LDA gives ScCrB4 (space group Cmmm, No. 65) a 1/α at 30.4 nm (TDDFT) of 11.6 nm, a 1/α at 58.4 nm (TDDFT) of 9.0 nm, a TD-DFT reflectivity R at λ = 30.4 nm of 2.29 % and a TD-DFT reflectivity R at λ = 58.4 nm of 27.0 %.
r2SCAN predicts that B2 RuAl (space group Pm-3m) has a 1/α at 30.4 nm (TDDFT) of 33.7 nm, a 1/α at 58.4 nm (TDDFT) of 7.8 nm, a TD-DFT reflectivity R at λ = 30.4 nm of 0.57 % and a TD-DFT reflectivity R at λ = 58.4 nm of 21.8 %.
LDA gives Mo6IrSi (space group Pm-3) a 1/α at 30.4 nm (TDDFT) of 5.2 nm, a 1/α at 58.4 nm (TDDFT) of 6.1 nm, a TD-DFT reflectivity R at λ = 30.4 nm of 5.3 % and a TD-DFT reflectivity R at λ = 58.4 nm of 36.7 %.
LDA predicts that Li2S (space group P4_2/mnm, No. 136) has a 1/α at 30.4 nm (TDDFT) of 824.4 nm, a 1/α at 58.4 nm (TDDFT) of 31.8 nm, a TD-DFT reflectivity R at λ = 30.4 nm of 0.06 %, a TD-DFT reflectivity R at λ = 58.4 nm of 3.5 % and a ratio of the absorption depth at 30.4 nm to that at 58.4 nm of 25.9.
r2SCAN gives Co8S9Cl60 (space group P2, No. 3) a 1/α at 30.4 nm (TDDFT) of 153.9 nm, a 1/α at 58.4 nm (TDDFT) of 9.2 nm, a TD-DFT reflectivity R at λ = 30.4 nm of 0.38 %, a TD-DFT reflectivity R at λ = 58.4 nm of 11.3 % and a ratio of the absorption depth at 30.4 nm to that at 58.4 nm of 16.8.
LDA gives Ta4ReC5 (space group R3m, No. 160) a 1/α at 30.4 nm (TDDFT) of 7.1 nm, a 1/α at 58.4 nm (TDDFT) of 5.7 nm, a TD-DFT reflectivity R at λ = 30.4 nm of 2.9 % and a TD-DFT reflectivity R at λ = 58.4 nm of 30.3 %.
LDA predicts that Zr2Zn (space group I4/mmm, No. 139) has a 1/α at 30.4 nm (TDDFT) of 8.8 nm, a 1/α at 58.4 nm (TDDFT) of 40.3 nm, a TD-DFT reflectivity R at λ = 30.4 nm of 2.89 % and a TD-DFT reflectivity R at λ = 58.4 nm of 1.4 %.
LDA predicts that RhB (space group P6_3/mmc, No. 194) has a 1/α at 30.4 nm (TDDFT) of 12.8 nm, a 1/α at 58.4 nm (TDDFT) of 6.0 nm, a TD-DFT reflectivity R at λ = 30.4 nm of 1.97 % and a TD-DFT reflectivity R at λ = 58.4 nm of 20.6 %.
LDA gives Rb2NaAlCl6 (space group Fm-3m, No. 225) a 1/α at 30.4 nm (TDDFT) of 83.9 nm, a 1/α at 58.4 nm (TDDFT) of 9.6 nm, a TD-DFT reflectivity R at λ = 30.4 nm of 0.44 %, a TD-DFT reflectivity R at λ = 58.4 nm of 10.6 % and a ratio of the absorption depth at 30.4 nm to that at 58.4 nm of 8.7.
LDA gives Os2AlSi (space group P2_1, No. 4) a 1/α at 30.4 nm (TDDFT) of 27.1 nm, a 1/α at 58.4 nm (TDDFT) of 7.7 nm, a TD-DFT reflectivity R at λ = 30.4 nm of 0.96 % and a TD-DFT reflectivity R at λ = 58.4 nm of 34.7 %.
LDA gives LaP5 (space group P2_1/m, No. 11) a 1/α at 30.4 nm (TDDFT) of 92.8 nm, a 1/α at 58.4 nm (TDDFT) of 17.5 nm, a TD-DFT reflectivity R at λ = 30.4 nm of 0.44 %, a TD-DFT reflectivity R at λ = 58.4 nm of 6.8 % and a ratio of the absorption depth at 30.4 nm to that at 58.4 nm of 5.3.
LDA predicts that IrPtBeB2 (space group P4/nmm, No. 129) has a 1/α at 30.4 nm (TDDFT) of 16.1 nm, a 1/α at 58.4 nm (TDDFT) of 6.1 nm, a TD-DFT reflectivity R at λ = 30.4 nm of 1.76 % and a TD-DFT reflectivity R at λ = 58.4 nm of 27.9 %.
LDA predicts that BaCl4 (space group I4_1/amd, No. 141) has a 1/α at 30.4 nm (TDDFT) of 114.9 nm, a 1/α at 58.4 nm (TDDFT) of 6.8 nm, a TD-DFT reflectivity R at λ = 30.4 nm of 0.57 %, a TD-DFT reflectivity R at λ = 58.4 nm of 19.7 % and a ratio of the absorption depth at 30.4 nm to that at 58.4 nm of 16.9.
LDA predicts that CmCl3 (space group P63/m) has a 1/α at 30.4 nm (TDDFT) of 36.7 nm, a 1/α at 58.4 nm (TDDFT) of 10.6 nm, a TD-DFT reflectivity R at λ = 30.4 nm of 0.57 %, a TD-DFT reflectivity R at λ = 58.4 nm of 7.5 % and a ratio of the absorption depth at 30.4 nm to that at 58.4 nm of 3.5.
LDA gives SbCl3 (space group P6_3/m, No. 176) a 1/α at 30.4 nm (TDDFT) of 163.7 nm, a 1/α at 58.4 nm (TDDFT) of 15.5 nm, a TD-DFT reflectivity R at λ = 30.4 nm of 0.18 %, a TD-DFT reflectivity R at λ = 58.4 nm of 5.4 % and a ratio of the absorption depth at 30.4 nm to that at 58.4 nm of 10.5.
LDA gives IrPt2B3 (space group C2/m, No. 12) a 1/α at 30.4 nm (TDDFT) of 13.5 nm, a 1/α at 58.4 nm (TDDFT) of 5.4 nm, a TD-DFT reflectivity R at λ = 30.4 nm of 2.15 % and a TD-DFT reflectivity R at λ = 58.4 nm of 27.8 %.
r2SCAN predicts that W3Pt (space group P2_1/m, No. 11) has a 1/α at 30.4 nm (TDDFT) of 12.9 nm, a 1/α at 58.4 nm (TDDFT) of 4.7 nm, a TD-DFT reflectivity R at λ = 30.4 nm of 0.90 % and a TD-DFT reflectivity R at λ = 58.4 nm of 39.4 %.
LDA predicts that Li2US3 (space group C2/m) has a 1/α at 30.4 nm (TDDFT) of 44.2 nm, a 1/α at 58.4 nm (TDDFT) of 19.7 nm, a TD-DFT reflectivity R at λ = 30.4 nm of 0.35 %, a TD-DFT reflectivity R at λ = 58.4 nm of 4.4 % and a ratio of the absorption depth at 30.4 nm to that at 58.4 nm of 2.2.
LDA gives Cs2LiSbCl6 (space group Fm-3m) a 1/α at 30.4 nm (TDDFT) of 125.8 nm, a 1/α at 58.4 nm (TDDFT) of 12.8 nm, a TD-DFT reflectivity R at λ = 30.4 nm of 0.32 %, a TD-DFT reflectivity R at λ = 58.4 nm of 10.0 % and a ratio of the absorption depth at 30.4 nm to that at 58.4 nm of 9.8.
LDA gives In2TaCl6 (space group I4/mmm, No. 139) a 1/α at 30.4 nm (TDDFT) of 54.0 nm, a 1/α at 58.4 nm (TDDFT) of 14.3 nm, a TD-DFT reflectivity R at λ = 30.4 nm of 0.12 %, a TD-DFT reflectivity R at λ = 58.4 nm of 4.9 % and a ratio of the absorption depth at 30.4 nm to that at 58.4 nm of 3.8.
LDA gives PaP2S6 (space group R-3) a 1/α at 30.4 nm (TDDFT) of 71.5 nm, a 1/α at 58.4 nm (TDDFT) of 14.3 nm, a TD-DFT reflectivity R at λ = 30.4 nm of 0.41 %, a TD-DFT reflectivity R at λ = 58.4 nm of 8.1 % and a ratio of the absorption depth at 30.4 nm to that at 58.4 nm of 5.0.
LDA gives BCl3 (space group P6_3/m, No. 176) a 1/α at 30.4 nm (TDDFT) of 256.1 nm, a 1/α at 58.4 nm (TDDFT) of 10.7 nm, a TD-DFT reflectivity R at λ = 30.4 nm of 0.33 %, a TD-DFT reflectivity R at λ = 58.4 nm of 8.8 % and a ratio of the absorption depth at 30.4 nm to that at 58.4 nm of 23.9.
LDA gives Rb2TlAgCl6 (space group Fm-3m, No. 225) a 1/α at 30.4 nm (TDDFT) of 37.8 nm, a 1/α at 58.4 nm (TDDFT) of 11.0 nm, a TD-DFT reflectivity R at λ = 30.4 nm of 0.41 %, a TD-DFT reflectivity R at λ = 58.4 nm of 7.1 % and a ratio of the absorption depth at 30.4 nm to that at 58.4 nm of 3.4.
LDA gives EuAgCl4 (space group I4_1/a, No. 88) a 1/α at 30.4 nm (TDDFT) of 32.5 nm, a 1/α at 58.4 nm (TDDFT) of 11.4 nm, a TD-DFT reflectivity R at λ = 30.4 nm of 0.56 %, a TD-DFT reflectivity R at λ = 58.4 nm of 6.4 % and a ratio of the absorption depth at 30.4 nm to that at 58.4 nm of 2.9.